Calculated properties

| compound | space group | case | method | cell parameter a [angstrom] | unit cell dimension b [angstrom] | c lattice constant [angstrom] | crystal density [g cm⁻³] | average nearest-neighbor distance [angstrom] | minimum first-shell distance around Au [angstrom] |
|---|---|---|---|---|---|---|---|---|---|
| Au3Cu5Sn8 | Pm | +1% uniaxial strain along [001] | PBEsol | 7.235 | 4.204 | 10.49 | 9.668 | 2.622 | 2.596 |